Simulation summary

According to r²SCAN, the (110) surface of chalcopyrite MgSiAs2 in I-42d has a specific surface energy of 0.73 J m⁻².